r²SCAN+rVV10 run on ordered Mg0.5Cd0.5SiSbP (C2) finished: energy of mixing from MgCdSi2P4 and MgCdSi2Sb4 in the I-4 structure = 55.21 meV/atom